DFT results

| Crystal | System | Functional | Maximum Br–Cr–O valence angle [degrees] |
|---|---|---|---|
| gaseous CrOBr3 | name: tribromooxochromium | ωB97X-D3(BJ) | 114 |